[r²SCAN+rVV10] non-crystalline CaMgSi2O6, reaction Ca-O + NH3 → Ca-NH2 + H-O of one molecule with one Ca-O bond, at one 2.36 Å bond picked as typical, with the attacked Ca bonded to 6 O, and the leaving O to 1 Si, 1 Mg and 1 Ca at angles of 104° and 129° to the bond, at the transition state (remark: a learned potential made the glass; other bonds change too; the attacked bond doesn't fully break): QTAIM charge of the attacked Ca center = 1.62 e, Bader charge q(O) of the leaving atom = -1.54 e, Bader charge on the N atom of the molecule = -1.57 e, net Bader charge on the transferring H = 0.64 e
[HSE06 on r²SCAN+rVV10 geometries] cation-codoped polar orthorhombic Hf0.5Zr0.5O2 containing Y (6.25% of cation sites) and Ta (6.25% of cation sites), (001) film at 0% biaxial strain, one quasi-random Hf14Zr14Y2Ta2O64 cell, uniform polarization reversal with the polar and spacer layers swapping roles: theoretical E_gap (at the transition state) = 5.5 eV
[r²SCAN + T-matrix] ZnInGaO4 (indium gallium zinc oxide) in R3m, O vacancy, ordered model, (1 Ga + 3 In)-coordinated O site, neutral (remark: not checked against measurements; the real, disordered material conducts heat much less well; a lower structure may have been missed; this charge state may not be the stable one): frequency of the lowest phonon-scattering resonance, sharp or broad, determined from scattering phase shifts = 2.1 THz
[DFT (r2SCAN)] V_O–H complex near the m-HfO2(001)/a-SiO2 interface, 0.6 Å into the amorphous SiO2 from interface 1 (remark: one site in one model; a metastable level in HSE06; the passivant doesn't stay bonded at the defect; the same calculation in HSE06 missed its lab check): Fermi level above the monoclinic HfO2 VBM at which charge states +2 and +1 have equal formation energy = 0.87 eV
[HSE06 on r²SCAN geometries] amorphous oxide with a metal composition of In:Ga:Zn = 1:3:2, Ga atom (bonded to 4 O at 1.80 to 1.89 Å), defect-free, quenched sample 8 (remark: such values missed their lab check; a learned potential made the glass): ⁷¹Ga QCC (C_Q) = -17.0 MHz
[r²SCAN-D4//ωB97X-D3(BJ)] gas-phase ion-pair formation e⁻ + GeMe3(NMe2) → GeMe3⁻ + NMe2⁺ (rearranged) + e⁻ (remark: not checked against measurements): thermodynamic energy threshold E_thr at 0 K = 7.80 eV
[TASK] interface-adjacent O interstitial in the Al2SiO5/GaN(0001) heterostructure, 1.3 Å into the GaN from interface 2, the N face, (000-1), of GaN against Al2SiO5, bonded to 4 Ga at charge +2, bonded to 3 Ga at charge -2 (remark: one site in one model; a metastable level in HSE06; includes a wider rearrangement of the stack; the defect moves or rebonds away from this site; its depth differs with its charge; the same calculation in HSE06 missed its lab check): thermodynamic charge transition level ε(+2/+1) referenced to the GaN valence band maximum = 1.34 eV
[DFT (r2SCAN)] F-43m InSb host with carbon incorporated at 1.56% of the indium lattice positions (2.3×10²⁰ cm⁻³), periodic array of neutral dopants, at the undoped r2SCAN+rVV10 lattice (remark: not checked against measurements): direction-averaged linear strain of the lattice at zero stress = -0.291 %, (Δa/a)/N_dopant = -12.89 Å3, theoretical lattice-strain component of ΔEg upon doping = 0.053 eV
[PBE0-D3(BJ)/SMD//B3LYP-D4] Ge-H cleavage, GeH2(SiH3)-H cluster for SiGe, water assisted by NH3, aqueous, 3 further explicit waters, etchant at 1 mol/L, direct path with no adduct (remark: this method missed its lab check): G(reactant complex) − G(separated reactants) at 25 °C = 28.4 kJ/mol, activation free energy ΔG‡ for Ge–H scission with Ge–O bond formation and 2 H transfers at 25 °C (referenced to infinitely separated reactants) = 136.2 kJ/mol, Gibbs free energy of the product complex relative to the separated reactants at 25 °C = 32.0 kJ/mol
[HSE06 on r²SCAN geometries] amorphous Ga-Zn oxide (Ga:Zn = 1:5), O atom (bonded to 1 Ga and 3 Zn; 3.45 Å from the defect) at interstitial H (charge -1; as a hydroxyl; nearest metals Ga at 2.2 Å, Ga at 2.5 Å, Zn at 2.6 Å, Zn at 2.6 Å and Zn at 2.9 Å) (remark: such values missed their lab check; a learned potential made the glass; it may ionize in a larger cell; metals trap two of the electrons, and in HSE06 such forms are almost never as stable as charge +1): ¹⁷O C_Q = -2.55 MHz
[PBEsol ΔSCF on HSE06 geometries] SiO2/Si(110), added O atom (bonded to 2 Si at 1.62 Å with an angle of 136°; 0.3 Å into the Si from the interface) at interstitial O (charge 0; 0.3 Å into the Si from the interface) in a stack (remark: atoms' shifts narrowly missed their lab check; one small model of the interface; includes this model's interface dipole): O 1s core-level shift with respect to the mean binding energy in the interior of a-SiO2 without the defect = -1.20 eV, O 1s binding energy shift due to initial-state effects, relative to the line averaged over the interior of the amorphous SiO2 before the defect is introduced = 0.02 eV, final-state contribution to the O 1s core-level shift relative to the mean line inside defect-free amorphous SiO2 = -1.22 eV
[r²SCAN on HSE06 geometries] 3C-silicon carbide in F-43m, Ni incorporated on the Si sublattice, 3C polytype, charge +1, spin 1/2, about C3v symmetry, nucleus: C with 4 Si at 1.88 to 1.89 Å, 4.72 Å from the atom with the most spin, mean of 3 alike: spin density integrated over the atom's Voronoi cell = 0.025 electrons